Crystal	Space group	Theory	Result
Cl1 Ga1 Hg1 S2	No. 36	QSGW with the vertex	band gap by QSGW with the vertex 2.72 eV; least direct gap by QSGW with the vertex 2.72 eV
Pd1 Se4 Te8 Zn11	No. 1	r2SCAN+rVV10	density 5.77 g/cm³; energy above competing phases 80 meV/atom; cohesive energy 2.78 eV/atom
Mg2GaF7	P42/mnm	HSE06	calculated band gap 8.50 eV
Ca1 Mn2 Na2 O12 Si1 V2	No. 142	r2SCAN	density 3.80 g/cm³; energy above competing phases 5 meV/atom; cohesive energy 5.54 eV/atom